Formula; Space group; Functional; Remark; Mixing energy relative to Se and S in the P3221 structure [meV atom⁻¹]
SeS₅; C2, no. 5; MACE-MPA-0+D3(BJ) (machine-learned potential); doubtful: it relaxed to a cell whose proportions differ from the given one's by over 8%; 17.33
Se₅S₄; P1, no. 1; PET-OMAD-S+D3(BJ) (machine-learned potential); doubtful: the cell and its end members may not have kept one structure; 35.38